DFT results

According to PBEsol, the band of the symmetric Si-H stretch of SiH2 bonded to two O (one mode per cell) at the reacting site after the step O-SiH3* + H2O → O-SiH2(OH)* + H2 (earlier: SiH3(NiPr2) binds at O-H and loses NiPr2 as HNiPr2) on amorphous InGaZnO4 surface with 6.9 OH groups per nm² (cell covering 1.2 square nanometres) (remark: such values missed their lab check in r2SCAN+rVV10; one small patch, and a learned potential made the glass; the product may have lower forms) has a harmonic vibrational wavenumber ν̃ of 2077 cm-1. According to PBEsol, the band of the umbrella of CH3 bonded to C (6 modes per cell) at the reacting site after the step O-H* + Hf(OiPr)4 → O-Hf(OiPr)3* + iPrOH on α-cristobalite SiO2(101) surface with 4.9 single silanol groups per nm² (cell covering 1.6 square nanometres) (remark: such values missed their lab check in r2SCAN+rVV10; another conformer than in r2SCAN+rVV10; the product may have lower forms) has an intensity-weighted average harmonic wavenumber of 1330 cm-1. At the PBEsol level, the band of the skeletal bend at S bonded to C and three O (the lower in wavenumber of 2 such; 2 modes per cell) at the reacting site after the step OH* + MeSO3H → O3SMe* + H2O on (-111) facet of monoclinic HfO2 hydroxylated to 2.3 terminal and 2.3 bridging OH sites per nm² (cell covering 1.3 square nanometres) (remark: such values missed their lab check in r2SCAN+rVV10; the product may have lower forms) shows an intensity-weighted average harmonic wavenumber of 370 cm-1. At the PBEsol level, the band of the bend of BH bonded to B and Si (the higher in wavenumber of 2 such; one mode per cell) at the reacting site after the step Si-H* + B2H6 → Si-B2H5* + H2 on Si(100)-(2×1), with one H on each dimer atom (1.2 nm² cell) (remark: the product may have lower forms) shows a harmonic vibrational wavenumber ν̃ of 965 cm-1. At the PBEsol level, the band of the Hf-N stretch of NH2 bonded to Hf (the lower in wavenumber of 2 such; one mode per cell) at the reacting site after the step N-HfCl2(NH2)* + NH3 → N-HfCl(NH2)2* + HCl (earlier: HfCl4 binds at N-H and loses Cl as HCl, then NH3 replaces the grafted group's Cl with NH2, releasing HCl) on β-Si3N4(0001) with NH2 and NH coverages of 6.0 and 6.0 nm⁻² (cell covering 1.5 square nanometres) (remark: such values missed their lab check in r2SCAN+rVV10; the product may have lower forms; less sure, as it couples to atoms that were held) shows a harmonic vibrational wavenumber ν̃ of 470 cm-1. According to r²SCAN, the C-H pair (C_Si–H_i) in 3C-SiC (3C polytype, charge +1, C3v symmetry, local vibrational mode: the 2nd highest of 4, 2-fold degenerate) (remark: may lie within the host's longitudinal optical band) has an ω_harm of 999 cm-1, a harmonic vibrational frequency (90-site supercell, single k-point) of 1002 cm-1, a harmonic vibrational frequency of the deuterated defect (H → D) of 992 cm-1 and a harmonic frequency with ¹³C substituted for ¹²C at the defect C atom of 987 cm-1. At the PBEsol level, the F-N pair (F_S–N_S) in molybdenite (MoS2) (space group P6_3/mmc) (2H polytype, at the measured lattice, charge -1, Cs symmetry, local vibrational mode: the 3rd highest of 5) shows an ω_harm of 555 cm-1. At the r²SCAN+rVV10 level, the band of the O-H stretch of weakly hydrogen-bonded OH bonded to two Al (one mode per cell) at the reacting site after the step O-H* + MoOCl4 → O-MoOCl3* + HCl on hydroxylated α-Al2O3(0001), with 15.3 bridging OH per nm² (1.4 nm² cell) (remark: such values missed their lab check in r2SCAN+rVV10; the product may have lower forms) shows a harmonic vibrational wavenumber ν̃ of 3707 cm-1 and a harmonic wavenumber after deuteration (H → D) of 2699 cm-1.